| Compound | Space group | System | Functional | Result |
|---|---|---|---|---|
| monoclinic PtC8S4F12 | P21/c, no. 14 | - | r²SCAN+D4 | magnetization M 0.00 μB per atom |
| MnCu4In | P63mc | (21-30) surface | r²SCAN | WF 4.29 eV |
| Mn4Ni15Ga | P4/mmm | interstitial Zn | r²SCAN | Δμ_tot of the cell upon incorporation of a single Zn atom 0.70 μ_B |
| monoclinic BaCuN | C2/c, no. 15 | - | r²SCAN | elastic shear modulus 23 GPa; E 60 GPa |
| tetragonal CuIn2PSe2 | I-4m2, no. 119 | - | r²SCANh | heat of formation -0.54 eV atom⁻¹ |
| orthorhombic TbAsTe | Pnma, no. 62 | - | r²SCAN | heat of formation -1.35 eV atom⁻¹ |
| Pt5ZnAs | P4/mmm | - | r²SCAN | heat of formation -0.35 eV atom⁻¹ |
| triclinic AsSe2S | P1, no. 1 | (011) surface | band alignment in G0W0 (on r²SCAN's bands) | G0W0 ionization potential 5.89 eV; G0W0 electron affinity of the most stable surface 4.86 eV |